Computed values

HfPt6Ag (P4/mmm), Ag_Pt^{0} defect (next to 2 Ag, 2 Hf and 8 Pt), periodic cell with 32 atoms by r²SCAN+SOC → density of states within about 0.4 eV of the Fermi level 0.719 states/eV per atom
Ca2Ni4AlSi3 (C222), Pb_Si defect (4-fold site), 1-in-9 replacement by r2SCAN → lattice constant a 5.665 Å, lattice constant b 5.678 Å, lattice constant c 9.793 Å, mean distance from the doped site to its 4 nearest neighbours 2.615 Å, change in volume per atom 3.234 %
Ba6PdN (C2/m), Pb_Pd defect, 16.7% Pb-doped by r²SCAN+rVV10 → density of states within about 0.4 eV of the Fermi level 0.973 states/eV per atom
Na2LaYSe4 (P2/m), neutral La-on-Y antisite, 32-atom cell, from the pure elements by MACE-MPA-0 (machine-learned potential) → formation energy -0.16 eV
HfTi2SiO8 (Imm2), Si_Ti^{0} defect (site 1 of 2), 48-site supercell, all Δμ = 0 relative to the elemental phases by r²SCAN+D3(BJ) (remark: doubtful: the cell's symmetry or starting geometry may have kept it from a lower structure) → formation energy 1.97 eV
Mg3La2Co2(100) slab (C2/m), d_slab = 14.9 Å by r2SCAN → work function 2.97 eV
Ba2In6Sn (P-3m1) by HSE06 (remark: doubtful: it includes the strain energy of another functional's geometry) → formation energy -0.41 eV/atom
SrMgPd(100) slab (Pnma), d_slab = 11.3 Å by optB88-vdW (remark: doubtful: it includes the strain energy of another functional's geometry) → surface energy 0.97 J/m2